DFT results

gas-phase reaction Ta(NH2)2F3 + NH3 → Ta(NH2)3F2 + HF / ωB97M-V//ωB97X-D3(BJ) / Eckart tunnelling correction κ for the highest-energy TS at 100 °C: 1 / Eckart tunnelling correction κ for the highest-energy TS at 200 °C: 1 / Eckart tunnelling correction κ for the highest-energy TS at 300 °C: 1 / Eckart tunnelling correction κ for the highest-energy TS at 400 °C: 1
the gas-phase abstraction Ta(CH3O)5 + F → Ta(CH3O)4(HCHO) + HF / ωB97M-V//ωB97X-D3(BJ) / Eckart tunnelling correction κ for the highest-energy TS at 100 °C: 1 / Eckart tunnelling correction κ for the highest-energy TS at 200 °C: 1 / Eckart tunnelling correction κ for the highest-energy TS at 300 °C: 1 / Eckart tunnelling correction κ for the highest-energy TS at 400 °C: 1